Simulation summary

With GGA-PBEsol, we obtain for rhombohedral Hg$_{7}$S$_{5}$SeTe (R3m, rhombohedral) a formation energy of -0.08 eV per atom. Calculations on Be2Zn2SeS3 (Cm) with PET-MAD-S 1.6+D3(BJ) (machine-learned potential) yield an atomic volume of 17.3 A^3/atom. Calculations on tetragonal Sc$_{3}$FeRh$_{2}$ (P4/mmm, tetragonal) with optB88-vdW (remark: doubtful: it includes the strain energy of another functional's geometry) yield a formation energy of -0.77 eV per atom. Calculations on hexagonal YZrSnC (P$\bar{6}$m2, hexagonal) with BEEF-vdW yield a D(E) averaged from about 0.2 eV below to about 0.2 eV above E$_{F}$ of 0.313 states/eV per atom. With rev-vdW-DF2, we obtain for hexagonal Mg$_{3}$PdGa$_{2}$Al$_{3}$ (P$\bar{6}$2m, hexagonal) an atomic volume of 17.9 A^3/atom. With r²SCAN, we obtain for La2NiP2 (I4/mmm) (+3% biaxial strain in the (100) plane) a c lattice constant of 14.37 Å, a mass per unit volume of 5.097 g cm⁻³, an average nearest-neighbor distance ⟨d$_{NN}$⟩ of 2.468 Å, a shortest La–X distance (X in the first shell) of 2.933 Å, a maximum first-shell La–neighbour separation r$_{max}$ of 3.007 Å and a perpendicular strain ε$_{⊥}$ along the (100) normal of -1.582 %. With GGA-PBEsol, we obtain for monoclinic NaLiCd$_{2}$I$_{6}$ (Cm, monoclinic) an effective mass of electrons of 0.29 mₑ. With r²SCAN, we obtain for trigonal Pb$_{2}$HgZn$_{3}$O$_{6}$ (P3m1, trigonal) a calculated minimum direct band gap of 0.404 eV. With r²SCAN, we obtain for monoclinic Sr$_{2}$Sc$_{2}$O$_{5}$ (C2/m, monoclinic) (2.5 GPa) a calculated bandgap of 3.79 eV. With r²SCAN+SOC, we obtain for WAg2Cu (I4/mmm) a D(E) averaged from about 0.2 eV below to about 0.2 eV above E$_{F}$ of 0.799 states/eV per atom and an avg. Fermi velocity v$_{F}$ of 2.631 10⁵ m/s. Calculations on trigonal ZrNbCGe (P$\bar{3}$m1, trigonal) with GGA-PBEsol yield a lowest q = 0 optical phonon frequency ν$_{opt}$ (minus sign if imaginary) of 89.43 cm-1, a phonon contribution to the basal-plane electrical resistivity at 300 K of 19.68 μΩ-cm, a c-axis electron-phonon resistivity at 300 K of 41.04 μΩ-cm, an electron-phonon mass enhancement parameter λ of 0.392 and a conduction-electron mean free path at 300 K of 6.985 nm. With LDA, we obtain for cubic Nb$_{6}$AlSn (Pm$\bar{3}$, cubic) an atomic volume of 17.3 A^3/atom.